compound & space group & system & theory & remark & binding energy to the dislocation (positive = attractive) for a mid-gap Fermi level, charge state -1 at the core and +1 in the bulk [eV] & binding energy to the dislocation in charge state +1 (positive = attractive) [eV] \\
\hline
gallium arsenide (GaAs) & F$\bar{4}$3m & Si on Ga's site at the Ga core of the perfect 60° dislocation, Burgers vector 1/2⟨110⟩, line along ⟨110⟩, glide plane (111), core structure: glide set, with a 5/7 ring and a single period, one defect per 16.0 Å of line & HSE06 on r²SCAN geometries & the same calculation in r2SCAN missed its lab check in Si; includes the potential of a charged line, which depends on the cell & 0.43 & 0.42 \\